* C6H12O [Pc]: r²SCAN+rVV10 ΔH$_{f}$ -0.3 eV per atom
* Pd7AuAs2 [I4/mmm]: r2SCAN meta-GGA ΔH$_{f}$ -0.3 eV per atom
* Ca$_{3}$Fe$_{3}$As$_{4}$O$_{16}$ [P2$_{1}$/c]: r²SCAN+U ΔH$_{f}$ -2.1 eV per atom
* lanthanum titanium oxide (La$_{2}$Ti$_{3}$O$_{9}$) [P2$_{1}$]: r2SCAN meta-GGA ΔH$_{f}$ -3.5 eV per atom
* Mn2FeIrP2 [Pmc21]: r2SCAN meta-GGA ΔH$_{f}$ -0.6 eV per atom
* YB2C [P42/mbc]: r2SCAN meta-GGA ΔH$_{f}$ -0.6 eV per atom
* VCoNi14 [Amm2]: r2SCAN meta-GGA ΔH$_{f}$ 0.0 eV per atom
* C$_{13}$H$_{8}$BrNO$_{3}$S [P$\bar{1}$]: r²SCAN+rVV10 ΔH$_{f}$ 0.0 eV per atom